AuIr₂La₆Ru (R3); r²SCAN; plasma energy 2.11 eV; RMS Fermi velocity 2.74 ×10⁵ m/s; interconnect figure of merit ρλ 32.8 ×10⁻¹⁶ Ω m²; minimum plasma energy ħω_p 2.04 eV; largest principal value of ω_p 2.24 eV; ρλ along the most favorable axis 31.6 ×10⁻¹⁶ Ω m²
Y3InO (P4/nmm); r²SCAN; 2p orbital population per O atom (occupied states) 4.9; mean energy of the filled oxygen 2p states measured from the Fermi level -6.14 eV
Mn₃Na₄PaSe₈ (R3̄m); r²SCAN; NN Mn–Se separation 2.65 Å; NN Pa–Se separation 2.78 Å; NN Na–Se separation 2.94 Å
Ga₂NbPd (P4/mmm); r²SCAN; NN Pd–Ga separation 2.64 Å; NN Nb–Ga separation 2.84 Å
Ba₂F₁₁Ti₂ (P3₂21); HSE; size of the largest magnetic moment inside any titanium atomic sphere 0.36 μB
Mn₁₂Sc₂Si₇ (P6̄); r²SCAN; K_0 88 GPa
CLa₄Se₃ (P2/c); r2SCAN+rVV10; plasma energy 2.93 eV; RMS Fermi velocity 4.57 ×10⁵ m/s; interconnect figure of merit ρλ 28.1 ×10⁻¹⁶ Ω m²; minimum plasma energy ħω_p 2.29 eV; largest principal value of ω_p 3.37 eV; ρλ along the most favorable axis 23.2 ×10⁻¹⁶ Ω m²
VFe2Ir5 (Fmm2), 193Ir Mössbauer spectrum; r²SCAN; average Mössbauer isomer shift (IS) referenced to iridium metal 0.67 mm/s
GdNa₃O₈P₂ (P1̄), Gd-155 Moessbauer spectrometry; r²SCAN; Gd Mössbauer isomer shift with respect to a source in SmPd₃ 0.58 mm/s; nuclear quadrupole coupling constant of gadolinium -4.67 mm/s; gadolinium electric field gradient (V_zz) -10.6 ×10²¹ V/m²; gadolinium electric field gradient (EFG) asymmetry parameter 0.88
AgGaSeS (Cc); r²SCAN; elastic constant C11 93.8 GPa; elastic constant C12 39.2 GPa; elastic constant C13 51.4 GPa; elastic constant C22 97.0 GPa; elastic constant C23 54.3 GPa; elastic constant C33 70.5 GPa
FeO₇P₂ (Cc); r2SCAN+U; magnetization M 0.00 μB/atom
P₂SeY₃ (P3̄m1); r²SCAN; calculated energy band gap 0.00 eV